Within ωB97X-D3(BJ), the gas-phase oxidative addition Mo(CH2CHCH2)Cp(CO) + CH3CH2I → Mo(CH2CHCH2)(C2H5)CpI(CO) is found to have a Hirshfeld (stockholder) charge of molybdenum in the product of 0.45 e.
Al(CH3)3I dissociation into Al(CH3)2I and CH3 on the Al-terminated (110) surface of γ-TiAl was studied in harmonic transition-state theory on optB88-vdW//rev-vdW-DF2 (remark: the same calculation in rev-vdW-DF2 missed its lab check on barriers; only an estimate, as no saddle converged; a reactant or product has no intact minimum; further bonds break past the saddle), where its log10 of the rate constant of the forward reaction in s⁻¹ at 200 °C equals 8.8, its log10 of the rate constant of the forward reaction in s⁻¹ at 300 °C equals 9.6 and its log10 of the rate constant of the forward reaction in s⁻¹ at 400 °C equals 10.1.